DFT results

unsupported 6-cation-layer ZrO2 (001) slab cleaved from the monoclinic P21/c phase, p(2×1), clean surfaces, 1 substitutional Al at Zr sites with 1 F at O sites per 54 Å² cell, dopants in the middle of the film | r2SCAN+rVV10 (remark: not checked against measurements) | shortest distance from Al to F: 2.35 Å | mean change in the bond vectors far from the dopants: 0.03 Å